DFT results

crystal  case  theory  remark  result
α-cristobalite SiO2(101) surface with a single-silanol density of 4.9 nm⁻²  reaction Al-O-H* + Hf(NMe2)4 → Al-O-Hf(NMe2)3* + HNMe2 (next cycle's ligand exchange; following O-H* + AlMe3 → O-AlMe2* + CH4 and then O-AlMe2* + H2O → O-AlMe(OH)* + CH4 and then O-AlMe(OH)* + H2O → O-Al(OH)2* + CH4; the grafted Al is bonded to one O and one OH of the surface), 1.63 nm² cell  rev-vdW-DF2//r2SCAN+rVV10  r2SCAN+rVV10 missed its lab check on barriers; a barrierless path may exist; a higher saddle may lie on the way; a lower path may exist; other bonds change too  activation barrier relative to the adsorbed state 0.62 eV; TS energy vs. separated reactants -1.28 eV; backward barrier from the adsorbed products 0.78 eV; overall kinetic barrier for reaction and desorption (largest cumulative climb between any state and a later one) 1.49 eV
clean TiN(100) surface  reaction InMe3 → C3H8In* + H* (by C-H scission, on the surface's metal atoms; InMe3 = trimethylindium), 1.16 nm² cell  RPBE//r2SCAN+rVV10  r2SCAN+rVV10 missed its lab check on barriers  activation energy from the adsorbed state 1.96 eV; apparent activation energy relative to the separated reactants 2.13 eV